According to a mean-field microkinetic model on rev-vdW-DF2 (worse than guessing on published processes), Rh growth on Rh(111) by thermal ALD, half-cycle A: Rh(acac)(CO)2, half-cycle B: N2O (doses: 10 Pa for 2 s then 100 Pa for 10 s, with 5 s purges, acac: acetylacetonate) (remark: this model missed its lab check; the model has no sink for the precursor's carbon, so any that stays limits growth; no growth of Rh, with solid C favoured; that may be false, as this functional puts deposition too far uphill) has a net Rh atom uptake per ALD cycle at 100 °C of 0.00 atoms/nm².

At the r2SCAN+rVV10 level, a freestanding HfO2 membrane with (010) faces and 6 cation layers, derived from the monoclinic P21/c polymorph (2 O replaced by NH on each surface per 26 Å² cell) (remark: not checked against measurements) shows an abs. IP polar displacement, cations vs. anions, film center of 0.049 angstrom and an out-of-plane polar displacement of cations relative to anions at the film centre (magnitude) of 0.000 angstrom.

At the transition-state theory on optB88-vdW//r2SCAN+rVV10 level, the reaction AcOH → OAc* + H* (by O-H scission, opening one of the surface's Si-N bonds; AcOH = acetic acid) on amorphous Si3N4, surface groups: 4.3 NH2/nm² + 4.3 NH/nm² (cell footprint 1.16 nm², gas pressure set to 10 Pa) (remark: r2SCAN+rVV10 missed its lab check on sticking probabilities; its edge-sharing tetrahedra may be unusually reactive; one patch of a glass that a learned potential made; the slab has a lower form; with estimated vibrations) shows a log10 of the rate constant from the adsorbed state in s⁻¹ at 250 °C of 8.3.

According to DFT-HSE06, magnesium-site lithium next to the oxygen vacancy in magnesium monoxide (MgO) (lowest-energy configuration for each charge state) (remark: not checked against measurements) has a variation in defect formation energy with Fermi level at the top of the valence band, charge state -1, isotropic volume change of -1.5% of 34 meV, a variation in defect formation energy with Fermi level at the top of the valence band, charge state -1, isotropic volume change of +1.5% of -42 meV, a ΔEf at -2% biaxial strain in the (001) plane, lowest-energy defect orientation, q = -1, EF = E_VBM of -26 meV, a ΔEf at +2% biaxial strain in the (001) plane, lowest-energy defect orientation, q = -1, EF = E_VBM of -138 meV, a ΔE_form (-1% strain, uniaxial stress ∥ [110], q = -1, EF at VBM, most stable orientation) of -20 meV and a ΔE_form (+1% strain, uniaxial stress ∥ [110], q = -1, EF at VBM, most stable orientation) of -66 meV.

According to rev-vdW-DF2, H adatom on clean Nb(110) (coverage of 0.81 nm⁻²) (remark: the same calculation in r2SCAN+rVV10 missed its lab check) has an adsorption energy (negative if bound) of -3.32 eV and an E(adsorbate/surface) − E(surface) − ½E(H2) of -0.89 eV.

According to r2SCAN on HSE06 geometries, oxygen-site nitrogen next to the aluminum vacancy in alpha-aluminum(III) oxide (#167) (charge -3, spin 1/2, about C1 symmetry, nucleus: Al with 6 O at 1.91 to 1.92 Å, part of the defect, 3.71 Å from the atom with the most spin) (remark: the isotropic part lacks core polarization) has a ²⁷Al Fermi contact coupling A_iso of -0.34 MHz and a ²⁷Al dipolar hyperfine coupling b (A∥ = a_iso + 2b) of 0.41 MHz.

At the r2SCAN+rVV10 level, HfCl4 adsorbed on a full inhibitor layer of benzaldehyde (bound by benzaldehyde → C7H5O* + ½ H2; 2.5 per nm²), less one molecule per cell, on bare Ru(0001) (1.57 nm² cell) shows a shortest adsorbate–surface Cl–Ru distance (Cl of the adsorbate, Ru of the surface) of 2.53 angstrom, a minimum Hf(molecule)–O(inhibitor) distance of 2.07 angstrom, a height of the precursor Hf atom above the topmost heavy atom of the undisturbed layer of 1.8 angstrom and a sum of the Bader net atomic charges over the adsorbed molecule of -0.05 e.

At the r2SCAN molecular dynamics level, the Si knock-on in SiGe (#216) (PKA bonded to 4 Ge, 144-atom supercell, T = 0 K, recoil about 3° off [110] and 38° from the direction to a bonded neighbor, impact parameter 0.2 Å with the Si atom 3.9 Å ahead) shows a largest single-atom E_kin excluding the struck atom, following a recoil of 18.8 eV of 3.0 eV and a largest single-atom E_kin excluding the struck atom, following a recoil of 20.6 eV of 3.8 eV.

According to HSE06-D3(BJ)//r2SCAN+rVV10, dicarbonyl(cyclopentadienyl)(ethyl)ruthenium adsorbed on AlN(0001) with 75% of the surface Al atoms bearing NH2 and 25% bearing NH3 (cell footprint 1.00 nm²) (remark: not checked against measurements; the polar slab has an unscreened field) has an adsorption energy of the intact molecule, negative when bound of -0.65 eV.

According to ωB97X-D3(BJ), the gas-phase reaction HN(CH3)2 + Si(NH2)4 → NH3 + Si(NH2)3(N(CH3)2) (second reactant: a molecular model of an amino group; surface modeled: silicon nitride) has a molar reaction entropy ΔrS at T = 298 K and p = 1 bar of -9.0 J/(mol K) and a ZPE correction to ΔH_rxn of -4.8 kJ/mol.

At the r2SCAN+rVV10 level, the reaction [C4H9S]* + AlMe2(OiPr) → Me* + [C4H9S]AlMe(OiPr) (AlMe2(OiPr) = isopropoxodimethylaluminium) at a full inhibitor layer of butanethiol (bound by BuSH → C4H9S* + ½ H2; 6.1 per nm²), less one molecule per cell, on clean Cu(111) (cell footprint 1.48 nm²) (remark: an unconfirmed saddle) shows a net Bader charge of the reacting Cu atom at the TS of 0.14 e, a net Bader charge of the reacting S atom at the TS of -0.80 e, a net Bader charge of the reacting Al atom at the TS of 2.38 e and a net Bader charge of the reacting C atom at the TS of -0.41 e.

According to ωB97M-V//ωB97X-D3(BJ), the gas-phase dissociative ionization e⁻ + TeO2F → TeO2⁺ + F + 2 e⁻ (remark: not checked against measurements) has a thermochemical reaction threshold ΔE(0 K) of 13.29 eV.

According to DFT-r2SCAN, a Zn atom (neighbours O at 1.96, 2.02, 2.08 and 2.10 Å; H at 1.97 Å; nearest metal Ga at 3.26 Å; 1.97 Å from the defect) at interstitial H (charge 0; as H on metal; nearest metals Zn at 1.8 Å, Zn at 2.0 Å, In at 2.3 Å, Ga at 2.7 Å and Ga at 3.1 Å) in amorphous InGaZnO4 quenched at 270 K/ps (remark: a learned potential made the glass; the isotropic part lacks core polarization; this form is never the stable one in HSE06) has an isotropic value of the ⁶⁷Zn hyperfine A tensor of -11.9 MHz, a ⁶⁷Zn hyperfine principal value (smallest in magnitude) of -4.6 MHz, an intermediate-magnitude principal value of the ⁶⁷Zn hyperfine tensor of -13.5 MHz and a largest-magnitude principal component of the zinc-67 hyperfine interaction of -17.6 MHz.

According to DFT-PBEsol, gallium-site gold in monoclinic gallium sesquioxide (octahedral Ga site, +2 charge state) has a minimum gold–oxygen separation r_min of 1.99 angstrom, a spring constant for stretching between gold and the closest oxygen atom of 15.3 eV/Å², a 2nd to 4th shortest Au–O interatomic distance of 2.00 angstrom, an Au–O stretching force constant for the 2nd to 4th nearest O atoms of 14.1 eV/Å², an Au–O distance (5th to 6th nearest O atoms) of 2.02 angstrom and a k_stretch(Au–O) for the 5th–6th nearest O of 12.1 eV/Å².

According to a collision-limit estimate on ωB97M(2)//PBE0-D3(BJ), the gas-phase reaction SnMe3(iPr-amd) → SnMe3 + iPr-amd (iPr-amd: N,N'-diisopropylacetamidinato) (remark: not checked against measurements) has a log10 of an upper bound on the high-pressure rate constant in s⁻¹ at 200 °C of -14.0, a log10 of an upper bound on the high-pressure rate constant in s⁻¹ at 300 °C of -8.0 and a log10 of an upper bound on the high-pressure rate constant in s⁻¹ at 400 °C of -3.7.

At the DD-PBE0 on r2SCAN geometries level, borosilicate glass with four B for every 15 Si, containing one interstitial K atom (midgap Fermi level) (remark: not checked against measurements; the glass is a bond-switching model) shows an equilibrium charge state of 1 e.

At the PBE0-D3(BJ) level, gaseous SnMe3(dmae) (dmae: 2-dimethylaminoethoxo) shows a Sn-C internuclear separation (center-ligand) of 2.142 angstrom, a Sn-O internuclear separation (center-ligand) of 1.993 angstrom, a Sn-N internuclear separation (center-ligand) of 3.118 angstrom, an intrinsic atomic orbital charge on the central Sn of 1.36 e and a central-atom Sn charge from Bader charge analysis of 1.83 e.

According to LAK ΔSCF on r2SCAN geometries, an O atom (bonded to 3 Hf at 2.06 to 2.22 Å; 3.0 Å from the defect's centre; 3.2 Å into the monoclinic HfO2(001) from the electrode's outer plane) at interstitial O (2.1 Å into the monoclinic HfO2(001) from the electrode's outer plane) in a stack of monoclinic HfO2(001) slab confined between the (001) faces of two Ti3AlC electrodes (remark: atoms' shifts narrowly missed their lab check; one small model of the interface; includes a wider rearrangement of the stack; the stack's own moments are left out) has an O 1s core-level shift relative to the same atom in the defect-free structure of -0.23 eV.

According to DFT-r2SCAN, gallium-site magnesium next to the fluorine interstitial in gallium mononitride (GaN) (charge -2, atom: F with 1 Mg at 1.88 Å, 2 Ga at 1.99 Å and 6 N at 2.34 to 2.45 Å, part of the defect) has a F Bader charge q (ground state) of -0.86 e.

According to B2GP-PLYP-D3(BJ)//ωB97X-D3(BJ), gaseous BiH (name: bismuth monohydride) (remark: not checked against measurements) has a vertical ionization potential of 8.01 eV, an electron affinity (vertical) of 1.16 eV, an EA_ad of 1.18 eV and a vertical detachment energy (VDE) of the anion of 1.17 eV.

At the r2SCAN+rVV10 level, one Ne atom in glassy SiO2 (passing through a ring of 9 Si and 9 O at one periodic cell's bottleneck, centred 2.22 Å from the nearest atom of the undisturbed structure, closest contact 2.41 Å between Ne of the gas and O of the glass) (remark: a learned potential made the glass) shows a hop distance over the barrier of 4.8 angstrom, a maximum host-atom displacement between the endpoints of the migration step of 0.1 angstrom, an activation energy for that single hop out of the shallower well (coarser computational settings) of 0.41 eV and an activation energy for that single hop out of the deeper well (coarser computational settings) of 0.42 eV.

According to HSE06 on r2SCAN geometries, an O atom (neighbours Ga at 1.86 Å (which has 3 O), Zn at 1.94 Å (4 O), Zn at 1.95 Å (4 O); 3.47 Å from the defect) at an O vacancy holding one H (charge 0; as H on metal; the missing O was bonded to 1 Ga and 2 Zn; nearest metals Zn at 1.4 Å, Zn at 2.0 Å, Ga at 2.6 Å, Ga at 3.2 Å and Zn at 3.5 Å) in amorphous Ga-Zn oxide (Ga:Zn = 1:2) (remark: a learned potential made the glass; this form is never the stable one in HSE06) has an atomic s spin population ρs in the PAW sphere of 0.006 electrons and a np↑ − np↓ within the atomic PAW sphere of 0.075 electrons.

At the ωB97M-V/C-PCM//B3LYP-D4 level, the aqueous-phase reaction of Si(OH)F2-OH with water that breaks the Si–O bond (competing associative path, not the lowest found, 3 extra explicit waters, pure water) (remark: this method missed its lab check; the vibrations don't confirm a saddle) shows a Gibbs free energy barrier at 25 °C (largest rise from the reactants or any preceding minimum) of 76.2 kJ/mol.

At the PBE0-D3(BJ) level, the gas-phase reaction ZrCl3(NiPr2) → ZrCl3(NHiPr) + propene shows an imaginary frequency of the transition state (absolute value) of 1121 cm-1, a d(C-H) of the breaking bond in the transition state of 1.211 angstrom, a d(N-C) of the breaking bond in the transition state of 2.574 angstrom and a TS N-H bond distance (bond being made) of 1.686 angstrom.